First-principles data

The In_Se defect in Gd5Se2O10Br3 in C2/m (1/4 substitution) was studied in r2SCAN, where its substitution energy equals 0.3 eV.
Pt substituting for Cu in Ti2CuAl3 in P3m1 (1 in 4) was studied in r2SCAN, where its substitution energy equals -1.9 eV.
Within HSE06, the Al_Ge defect (site 1 of 3) in Sr2PdNi3Ge4 in C222 (1/12 substitution) is found to have a substitution energy of 0.0 eV.
The O_N defect in fluorite-type UN2 (1/32 substitution) was studied in BEEF-vdW (remark: doubtful), where its substitution energy equals -3.2 eV.
The Fe_Ir defect in ZnIrF6 in R-3 (1/4 substitution) was studied in r2SCAN, where its substitution energy equals -3.4 eV.
Within MACE-MPA-0 (machine-learned potential), the Hg_Zn defect in K2ZnGe2O6 in C2221 (1/4 substitution) is found to have a substitution energy of 2.7 eV.
The Au_Pd defect in Ba4Pd3 in I-43d (1/12 substitution) was studied in r2SCAN, where its substitution energy equals -0.4 eV.
The Al_Ge defect in ordered SrZnGe0.5Sn0.5 in P-6m2 (1/4 substitution) was studied in PBEsol, where its substitution energy equals 1.0 eV.
Within r2SCAN, Nb substituting for Hf (site 3 of 3) in Hf3TiO8 in Pm (1 in 12) (remark: doubtful: two programs disagree under PBEsol) is found to have a substitution energy of 2.9 eV.
Within optB88-vdW, the Si_Ti defect in inverse perovskite Ti3InN (1/24 substitution) (remark: doubtful: it includes the strain energy of another functional's geometry) is found to have a substitution energy of 2.9 eV.
Within MACE-MPA-0 (machine-learned potential), P substituting for Se (next to 4 Zn) in HgZn3Se2Te2 in P3m1 (1 in 8) is found to have a substitution energy of 1.2 eV.
The P_S defect (site 3 of 3) in Cd6S5Se in P2/m (1/10 substitution) was studied in r2SCAN+D3(BJ), where its substitution energy equals 2.5 eV.
Within HSE06+D3(BJ), the P_O defect (site 1 of 2) in MoO2 in R3m (1/24 substitution) (remark: doubtful: it includes the strain energy of another functional's geometry) is found to have a substitution energy of 4.0 eV.
The Sb_S defect (next to 2 Sn and 1 Zr) in ordered Zr0.5Ti0.5SnS4 in P2/m (1/16 substitution) was studied in r2SCAN+SOC (remark: doubtful: it includes the strain energy of another functional's geometry), where its substitution energy equals 1.7 eV.
Within SCAN+rVV10, the Pt_Au defect in AuNiSb in F-43m (1/8 substitution) (remark: doubtful: the cell isn't fully relaxed) is found to have a substitution energy of -0.2 eV.
The P_N defect in MnCN2 in R-3m (1/16 substitution) was studied in PBEsol, where its substitution energy equals 2.1 eV.
Within PET-OMat-S+D3(BJ) (machine-learned potential), In substituting for Si in Na4MgSi2Se6 in C2 (1 in 4) is found to have a substitution energy of 1.1 eV.
Within PBEsol, the Sr_Ba defect in BaCa2Au2 in Cmc21 (1/6 substitution) is found to have a substitution energy of 0.0 eV.
The Ge_Ti defect (site 2 of 5) in ordered Hf0.5Ti2.5N2O3 in Cm (1/15 substitution) was studied in r2SCAN+rVV10, where its substitution energy equals 5.0 eV.
Within HSE06, the As_O defect (2-fold site) in InSeO3F in P21/m (1/12 substitution) is found to have a substitution energy of 4.6 eV.
The Ti_Zr defect in Hf3Zr3FeBi2 in P31m (1/9 substitution) was studied in HSE06, where its substitution energy equals 0.1 eV.
The P_Sn defect (next to 2 Ge and 2 Sn) in ordered Sn0.25Ge0.75 in P-1 (1/8 substitution) was studied in BEEF-vdW (remark: doubtful: it includes the strain energy of another functional's geometry), where its substitution energy equals 0.0 eV.
S substituting for As (site 2 of 2) in In5P2As3 in F222 (1 in 9) was studied in vdW-DF2, where its substitution energy equals -0.5 eV.
Ta substituting for Nb (site 1 of 3) in Nb3V2C2N3 in P3m1 (1 in 12) was studied in PET-OMAD-S (machine-learned potential), where its substitution energy equals 0.0 eV.
Within r2SCAN, Al substituting for In in Ag5InSn in C2/c (1 in 4) is found to have a substitution energy of 0.1 eV.
Within SOGGA, Pb substituting for In in InAu5Sb2 in P21/m (1 in 4) (remark: doubtful: it includes the strain energy of another functional's geometry) is found to have a substitution energy of 0.4 eV.
Within PBEsol, the Cd_Al defect (3-fold site) in YAl3C3 in P63/mmc (1/24 substitution) is found to have a substitution energy of 3.9 eV.
Within r2SCAN, the Cu_Ir defect in SrLaIr2Ga2 in P-3m1 (1/8 substitution) is found to have a substitution energy of 0.9 eV.
P substituting for S (next to 3 Ti) in TiMoS2Se2 in P3m1 (1 in 8) was studied in rVV10, where its substitution energy equals 2.1 eV.
Within HSE06, the B_C defect (site 1 of 2) in Ti8C4N3O in R-3m (1/8 substitution) is found to have a substitution energy of 1.1 eV.
The Al_Ge defect (next to 4 Cu and 4 V) in ZrVCu2Ge4 in P4mm (1/16 substitution) was studied in PBEsol, where its substitution energy equals 0.0 eV.
The Ca_Y defect (6-fold site) in YNi3Ga2 in P6/mmm (1/6 substitution) was studied in PBEsol, where its substitution energy equals 0.5 eV.